Simulation summary

compound & symmetry & system & method & phonon frequency at 50% of cumulative κ$_{lat}$ (grain size 100 nm) [cm⁻¹] & phonon frequency at 90% of cumulative κ$_{lat}$ (grain size 100 nm) [cm⁻¹] \\
\hline
Li2ZnGeO4 & Pc & at 600 K & r2SCAN meta-GGA & 72 & 176 \\